| crystal | space group | case | method | remark | result |
|---|---|---|---|---|---|
| BaLa2PdO5 | P4/mbm | holes | HSE06 with spin–orbit coupling | The holes are so heavy that they may hop rather than move in bands, which the calculation assumes | Seebeck coefficient (1e+18 cm⁻³ doping, 900 K) 887 μV/K; Seebeck coefficient (1e+19 cm⁻³ doping, 900 K) 689 μV/K; Seebeck coefficient (1e+20 cm⁻³ doping, 900 K) 490 μV/K; Seebeck coefficient (1e+21 cm⁻³ doping, 900 K) 291 μV/K |
| NiIrPt₆ | No. 139 | - | DFT (r2SCAN) | - | V_zz at the Ir nucleus -5.41 ×10²¹ V/m²; η of the EFG at Ir 0.00 |
| MgGa₂GeN₄ | No. 121 | - | DFT (r2SCAN) | signs depend on the cell's orientation | electronic term of the EO tensor element r41 0.76 pm/V; electronic term of the EO tensor element r63 0.78 pm/V |
| CuIn₃As₂Te₂ | No. 115 | - | GW (G0W0@HSE06) | - | computed minimum direct energy gap 0.64 eV |